First-principles data

Formula  System  Method  Remark  Result
product complex of the gas-phase silylation NiCp(NO) + SiH4 → Ni(SiH3)(NO) + CpH  singlet  r²SCAN-D4//ωB97X-D3(BJ)  not checked against measurements; spin-contaminated  enthalpy minus the summed enthalpies of the isolated reactants, all at 298 K 44.0 kJ/mol
F-covered α-cristobalite SiO2(101), 4.9 F per nm²  ligand transfer F* + CH3COOH → CH3COO* + HF, which hands CH3COO to a top Si atom (originally bonded to 3 O and 1 F), 1.63 nm² cell  r²SCAN+rVV10  not checked against measurements  binding energy of the reactant on the surface before reaction (negative if bound) -0.54 eV; ΔE_rxn (separated reactants → separated products) 0.50 eV; E(adsorbed products) − E(separated reactants) -0.07 eV; product desorption energy 0.57 eV